Simulation summary

DD-r2SCANH with spin-orbit coupling predicts that MgCdTe2 in P-4m2 has a calculated bandgap energy of 2.60 eV.
r2SCAN meta-GGA gives MnScGe in #189 a calculated bandgap energy of 0.00 eV.
HSE06 hybrid DFT gives α-NbO2 a calculated bandgap energy of 1.46 eV. When it is measured, the band gap is 0.88 eV.
r2SCAN meta-GGA predicts that ZnScGe in #194 has a calculated bandgap energy of 0.00 eV.
HSE06 hybrid DFT predicts that RuP3 in #2 has a calculated bandgap energy of 1.97 eV.
HSE06 hybrid DFT predicts that BaGeTeO6 in P312 has a calculated bandgap energy of 5.03 eV.
r2SCANh gives BeCdGe2P4 in I-4 a calculated bandgap energy of 1.77 eV.
HSE06 hybrid DFT predicts that PNF2 in Cmc21 has a calculated bandgap energy of 7.45 eV.
HSE06+D3 gives ordered CdSe0.5S0.5 in #160 a calculated bandgap energy of 1.71 eV.
DD-RSH-CAM with spin-orbit coupling predicts that chalcopyrite SnBeAs2 in #122 has a calculated bandgap energy of 1.20 eV.
HSE06 hybrid DFT gives CdCaF4 in #141 a calculated bandgap energy of 6.63 eV.
HSE06 hybrid DFT predicts that NbCu2AgSe4 in #111 has a calculated bandgap energy of 2.02 eV.